Computed values

Calculations on thermal Rh ALD on a Rh(100) substrate with RhCp(CO)2 as the precursor, O<sub>3</sub> as the first co-reactant and H<sub>2</sub> as the second (doses: 10 Pa for 2 s then 100 Pa for 10 s then 100 Pa for 10 s, with 5 s purges) with a mean-field microkinetic model on RPBE//rev-vdW-DF2 (worse than guessing on published processes) (remark: this model missed its lab check; the precursor already loosens a ligand as it lands; the model has no sink for the precursor's carbon, so any that stays limits growth; saturation is unsure, as dense layers rebuild the surface; etching; that may be false, as this functional puts deposition too far uphill; the outcome rests on a by-product's vapour pressure, which is very unsure; etching may be this functional's error) yield a net growth per cycle of rhodium at a deposition temperature of 400 °C of -0.46 atoms/nm².